formula & symmetry & system & method & remark & result \\
\hline
Sr$_{2}$AuSb & P4/mmm & - & GAM & - & calculated bandgap 0.00 eV \\
Fe$_{2}$Pd$_{3}$Au & P4/mmm & - & PBEsol & - & magnetization M 1.14 μ_B/atom \\
WPt2 & Immm & +1% biaxial strain in the (001) plane & PBEsol & - & average DOS within approximately ±0.2 eV of the Fermi level 0.557 states/eV per atom; mean carrier speed at the Fermi energy 5.600 10⁵ m/s; strain energy E$_{s}$ 5.839 meV atom⁻¹; mean biaxial stress (tension positive) 6.142 GPa \\
V$_{3}$Zn & P4/mmm & on the lattice of V3Al & PBEsol & - & calculated bandgap 0.00 eV \\
chalcopyrite CuGaTe2 & I-42d & - & HSE12s & - & frequency of the highest optical mode at Γ in the computed cell 210.5 cm⁻¹ \\
PtSn$_{2}$S$_{3}$Se$_{3}$ & P3m1 & - & HSE06 & - & calculated lowest direct bandgap 1.955 eV \\
AuAlTe2 & I-42d & - & MS2 & doubtful: it includes the strain energy of another functional's geometry & formation energy per atom -0.30 eV/atom \\
Nb$_{3}$AsP$_{2}$ & Fdd2 & - & r2SCAN+SOC & - & formation energy per atom -0.99 eV/atom \\